First-principles data

Crystal; Space group; System; Method; Remark; Result
CdNiC₂O₆; R-3, no. 148; -; DFT-HSE06; -; "calculated largest eigenvalue gap in the neighborhood of the Fermi level 5.131 eV; calculated occupied-unoccupied gap 5.131 eV; maximum local spin moment 1.772 μ_B"
NaSrAs; F-43m; (110) surface, 15.1 Å film; revTPSS; doubtful: it includes the strain energy of another functional's geometry; surface formation energy 0.54 J m⁻²
Ba-La-Au-Sn compound BaLaAu₂Sn₂; P-3m1, no. 164; (11-20) surface, 4.8 Å film; DFT-HSE06; -; calculated band gap 0.00 eV
Ti-Rh-Al compound Ti₆Rh₇Al₁₆; Fm-3m, no. 225; neutral Al-site vacancy (9-fold site), 29-atom cell, from the pure elements; SCAN; doubtful: it includes the strain energy of another functional's geometry; E_f 3.04 eV